Simulation summary

crystal & symmetry & theory & theoretical lowest direct band-gap energy E_dir [eV] \\
\hline
Al2Ga4As3Sb3 & P3m1 & HLE16 & 0.180 \\
AgScSO5 & C2/c & HSE06 & 4.340 \\
In2AlSbAs2 & Cm & M06-SX & 0.910 \\
ordered ZrS0.25Se1.75 & P3m1 & HSE06+D3(BJ) & 1.720 \\